At the rigid-ion Morse (force field) level, O4 Si1 Ti1 (space group No. 65) (+1.5% biaxial strain in the (001) plane) (remark: without LO-TO splitting) shows a top optical phonon of 930 cm⁻¹.